With AMSET without the carriers' screening of phonons (r²SCAN's bands fitted to HSE06's, with spin-orbit coupling), we obtain for GaZn2AgTe4 (I-42m, no. 121) (temperature: 600, bands: hse06, carriers: holes, doping: 19) a μ_h (AMSET, 600 K) of 43 cm²/Vs, a μ_h (AMSET, 600 K, second-best axis) of 41 cm²/Vs, a Fröhlich scattering fraction for holes in the impurity-free crystal at 600 K of 92 %, an inverse hole lifetime due to polar phonons in the impurity-free crystal at 600 K of 72.2 per ps, an AMSET-calculated mobility at 600 K for a hole concentration of 10¹⁹ cm⁻³ of 35 cm²/Vs and a hole conductivity σ_p from AMSET (10¹⁹ holes/cm³, 600 K) of 56 S/cm.

With AMSET without the carriers' screening of phonons (r²SCAN's bands fitted to HSE06's, with spin-orbit coupling), we obtain for Hg2GeTe4 (I-4, no. 82) (temperature: 600, bands: hse06, carriers: holes, doping: 19) a μ_h (AMSET, 600 K) of 53 cm²/Vs, a μ_h (AMSET, 600 K, second-best axis) of 54 cm²/Vs, a Fröhlich scattering fraction for holes in the impurity-free crystal at 600 K of 93 %, an inverse hole lifetime due to polar phonons in the impurity-free crystal at 600 K of 73.7 per ps, an AMSET-calculated mobility at 600 K for a hole concentration of 10¹⁹ cm⁻³ of 45 cm²/Vs and a hole conductivity σ_p from AMSET (10¹⁹ holes/cm³, 600 K) of 72 S/cm.

With AMSET without the carriers' screening of phonons (r²SCAN's bands fitted to HSE06's, with spin-orbit coupling), we obtain for CsNbWTe4 (Pbcm) (temperature: 600, bands: hse06, carriers: holes, doping: 19) a μ_h (AMSET, 600 K) of 26 cm²/Vs, a μ_h (AMSET, 600 K, second-best axis) of 38 cm²/Vs, a Fröhlich scattering fraction for holes in the impurity-free crystal at 600 K of 95 %, an inverse hole lifetime due to polar phonons in the impurity-free crystal at 600 K of 113.4 per ps, an AMSET-calculated mobility at 600 K for a hole concentration of 10¹⁹ cm⁻³ of 22 cm²/Vs and a hole conductivity σ_p from AMSET (10¹⁹ holes/cm³, 600 K) of 35 S/cm.

Calculations on ZnCdHg2Te4 (I-42m, no. 121) (temperature: 600, bands: hse06, carriers: holes, doping: 19) with AMSET without the carriers' screening of phonons (r²SCAN's bands fitted to HSE06's, with spin-orbit coupling) yield a μ_h (AMSET, 600 K) of 29 cm²/Vs, a μ_h (AMSET, 600 K, second-best axis) of 28 cm²/Vs, a Fröhlich scattering fraction for holes in the impurity-free crystal at 600 K of 95 %, an inverse hole lifetime due to polar phonons in the impurity-free crystal at 600 K of 118.0 per ps, an AMSET-calculated mobility at 600 K for a hole concentration of 10¹⁹ cm⁻³ of 27 cm²/Vs and a hole conductivity σ_p from AMSET (10¹⁹ holes/cm³, 600 K) of 43 S/cm.

With AMSET without the carriers' screening of phonons (r²SCAN's bands fitted to HSE06's, with spin-orbit coupling), we obtain for HgSr2As2 (Cmc2_1, no. 36) a μ_h (AMSET, 600 K) of 23 cm²/Vs, a peak thermoelectric power factor (PF) for holes calculated with AMSET at 600 K of 7.5 μW/(cm K²), an AMSET-predicted Seebeck coefficient α at n_h = 10¹⁹ cm⁻³ and T = 600 K of 319 μV/K, a figure of merit zT at 600 K and optimal hole doping, using an assumed value of κ_l of 0.32, a μ_h (AMSET, 600 K, second-best axis) of 17 cm²/Vs and an inverse hole lifetime due to polar phonons in the impurity-free crystal at 600 K of 143.2 per ps.

With AMSET without the carriers' screening of phonons (r²SCAN's bands fitted to HSE06's, with spin-orbit coupling), we obtain for HgCu2SiTe4 (I-4, no. 82) a μ_h (AMSET, 600 K) of 63 cm²/Vs, a peak thermoelectric power factor (PF) for holes calculated with AMSET at 600 K of 22.7 μW/(cm K²), an AMSET-predicted Seebeck coefficient α at n_h = 10¹⁹ cm⁻³ and T = 600 K of 341 μV/K, a figure of merit zT at 600 K and optimal hole doping, using an assumed value of κ_l of 0.73, a μ_h (AMSET, 600 K, second-best axis) of 61 cm²/Vs and an inverse hole lifetime due to polar phonons in the impurity-free crystal at 600 K of 55.7 per ps.

Calculations on kesterite-type ZnCu2GeS4 with AMSET without the carriers' screening of phonons (r²SCAN's bands fitted to HSE06's, with spin-orbit coupling) yield a μ_h (AMSET, 600 K) of 21 cm²/Vs, a peak thermoelectric power factor (PF) for holes calculated with AMSET at 600 K of 29.5 μW/(cm K²), an AMSET-predicted Seebeck coefficient α at n_h = 10¹⁹ cm⁻³ and T = 600 K of 485 μV/K, a figure of merit zT at 600 K and optimal hole doping, using an assumed value of κ_l of 0.96, a μ_h (AMSET, 600 K, second-best axis) of 20 cm²/Vs and an inverse hole lifetime due to polar phonons in the impurity-free crystal at 600 K of 87.5 per ps.

With AMSET, without screening, in r²SCAN with spin-orbit coupling, we obtain for Nb2MgCu4Te8 (I-4m2, no. 119) (temperature: 600, carriers: holes, doping: 19) a μ_h (AMSET, 600 K) of 29 cm²/Vs, an AMSET-predicted Seebeck coefficient α at n_h = 10¹⁹ cm⁻³ and T = 600 K of 453 μV/K and a peak thermoelectric power factor (PF) for holes calculated with AMSET at 600 K of 17.9 μW/(cm K²).